Calculated properties

formula	space group	theory	result
Cu₂CdSnSe₃S	#8	r²SCAN	elastic modulus c46 -0.2 GPa
InTeCl	P21/c	r2SCAN+rVV10	elastic modulus c44 14.2 GPa; elastic modulus c55 6.4 GPa; elastic modulus c66 14.7 GPa; elastic modulus c15 -2.6 GPa; elastic modulus c25 -1.4 GPa; elastic modulus c35 -0.7 GPa
C₂₂H₂₄O₄S₂	#2	r2SCAN+rVV10	elastic modulus c11 20.2 GPa; elastic modulus c12 5.7 GPa; elastic modulus c13 14.6 GPa; elastic modulus c22 19.6 GPa; elastic modulus c23 8.5 GPa; elastic modulus c33 24.0 GPa
V2CrFe	P4/mmm	r²SCAN	elastic modulus c11 234 GPa; elastic modulus c12 65.7 GPa; elastic modulus c13 37.2 GPa; elastic modulus c33 280 GPa; elastic modulus c44 82.4 GPa; elastic modulus c66 121 GPa
Hf₂Zr₃In₃	#71	r²SCAN	elastic modulus c44 30.0 GPa; elastic modulus c55 72.7 GPa; elastic modulus c66 88.6 GPa
Ru₃Al₂Si	#65	r²SCAN	elastic modulus c44 138 GPa; elastic modulus c55 130 GPa; elastic modulus c66 127 GPa
ScVO₃	#148	r2SCAN+U	elastic modulus c11 327 GPa; elastic modulus c12 178 GPa; elastic modulus c13 134 GPa; elastic modulus c33 291 GPa; elastic modulus c44 87.9 GPa; elastic modulus c14 8.1 GPa
Ni₃In₂Se₂ shandite	-	r²SCAN	elastic modulus c11 124 GPa; elastic modulus c12 59.6 GPa; elastic modulus c13 54.5 GPa; elastic modulus c33 138 GPa; elastic modulus c44 42.5 GPa; elastic modulus c14 -15.9 GPa
ZrNb2	P63/mmc	r²SCAN	elastic modulus c11 189 GPa; elastic modulus c12 130 GPa; elastic modulus c13 118 GPa; elastic modulus c33 199 GPa; elastic modulus c44 27.1 GPa
CuMoTeO₆	#18	r2SCAN+rVV10	elastic modulus c44 20.9 GPa; elastic modulus c55 24.5 GPa; elastic modulus c66 59.0 GPa
TaW₅Mo₆	#71	r²SCAN	elastic modulus c44 122 GPa; elastic modulus c55 170 GPa; elastic modulus c66 122 GPa
MgCuAl₂	#63	r²SCAN	elastic modulus c44 51.6 GPa; elastic modulus c55 78.8 GPa; elastic modulus c66 41.9 GPa
ErCuIn	#189	r²SCAN	elastic modulus c11 150 GPa; elastic modulus c12 41.2 GPa; elastic modulus c13 75.9 GPa; elastic modulus c33 102 GPa; elastic modulus c44 72.1 GPa
TlCuAsO4	C2/c	r²SCAN	elastic modulus c11 33.9 GPa; elastic modulus c12 28.6 GPa; elastic modulus c13 6.2 GPa; elastic modulus c22 89.4 GPa; elastic modulus c23 23.8 GPa; elastic modulus c33 34.0 GPa
LaRuSbO	#129	r²SCAN	elastic modulus c11 163 GPa; elastic modulus c12 80.7 GPa; elastic modulus c13 66.4 GPa; elastic modulus c33 90.9 GPa; elastic modulus c44 43.2 GPa; elastic modulus c66 71.0 GPa
CoNi6Sb	P4/mmm	r²SCAN	elastic modulus c11 287 GPa; elastic modulus c12 159 GPa; elastic modulus c13 151 GPa; elastic modulus c33 270 GPa; elastic modulus c44 103 GPa; elastic modulus c66 113 GPa
Ag₃Ga₂AlSe₆	#82	r²SCAN	elastic modulus c16 0.3 GPa
La₂Pd₆Ge	#12	r²SCAN	elastic modulus c46 -4.4 GPa
La₃Pt₂Cu₂Si₄	#71	r²SCAN	elastic modulus c44 62.9 GPa; elastic modulus c55 60.4 GPa; elastic modulus c66 33.7 GPa
CaBi₆O₄(PO₄)₄	#2	r²SCAN	elastic modulus c45 9.2 GPa; elastic modulus c46 3.1 GPa; elastic modulus c56 6.8 GPa
AgAuF₆	#149	r²SCAN	elastic modulus c11 44.1 GPa; elastic modulus c12 26.8 GPa; elastic modulus c13 39.8 GPa; elastic modulus c33 73.4 GPa; elastic modulus c44 25.0 GPa; elastic modulus c15 7.5 GPa
ordered Zr₀.₅Ti₀.₅S₃	#6	r2SCAN+rVV10	elastic modulus c11 110 GPa; elastic modulus c12 22.8 GPa; elastic modulus c13 11.3 GPa; elastic modulus c22 165 GPa; elastic modulus c23 17.7 GPa; elastic modulus c33 54.4 GPa
AgPd₂(PO₄)₂	#70	r²SCAN	elastic modulus c11 154 GPa; elastic modulus c12 58.2 GPa; elastic modulus c13 58.5 GPa; elastic modulus c22 109 GPa; elastic modulus c23 72.1 GPa; elastic modulus c33 209 GPa
YWC₂	#62	r²SCAN	elastic modulus c44 120 GPa; elastic modulus c55 137 GPa; elastic modulus c66 127 GPa